Computed values

SevenNet-0 (machine-learned potential) gives Na₃TaNb₂O₉ (space group Cmmm, orthorhombic) a lowest optical-branch frequency at the BZ center (negative for an imaginary mode) of -152.2 1/cm.

DFT-PBE gives MgZn₂S₃ (space group P3m1, trigonal) a calculated electronic band gap of 2.23 eV.